Computed values

formula & symmetry & method & remark & highest-frequency Γ mode without LO–TO splitting [cm⁻¹] \\
\hline
BiSb3Se2Te4 & Cm & PET-MAD-S 1.6+D3(BJ) (machine-learned potential) & without LO-TO splitting & 179 \\